Q: What does HSE06@PBE give for a free-standing 2D crystal of Cd2AsI (2L, θ = 180°, I-over-hollow registry)?
A: The computed smallest direct gap is 0.777 eV.

Q: What does PBEsol+D3(BJ) give for a free-standing 2D crystal of InS (2L, θ = 180°, S-over-hollow registry)?
A: The computed smallest direct gap is 1.279 eV.

Q: What does hybrid DFT (HSE06) give for a free-standing 2D crystal of InTe (2L, θ = 180°, Te-over-hollow registry)?
A: The computed smallest direct gap is 1.586 eV.

Task: estimate the PBE+D3 result for a free-standing 2D crystal of Sb2SeTe2 (parallel-stacked bilayer, Te on top of Sb).
Answer: computed smallest direct gap 0.462 eV

Q: What does HSE06@PBE give for a free-standing 2D crystal of SnSb2Te4 (parallel-stacked bilayer, Te on top of Sb)?
A: The computed smallest direct gap is 0.641 eV.

Task: estimate the DFT (r2SCAN) result for a sheet of GaSe (two layers, turned 180°, Se over a hollow).
Answer: computed smallest direct gap 1.930 eV

Task: estimate the hybrid DFT (HSE06) result for a free-standing 2D crystal of Bi2Te2Se (parallel-stacked bilayer, Te on top of Se).
Answer: computed smallest direct gap 0.870 eV

Q: What does DFT (PBE) give for a free-standing 2D crystal of MoTe2 (2L, θ = 180°, Te-over-hollow registry)?
A: The computed smallest direct gap is 1.107 eV.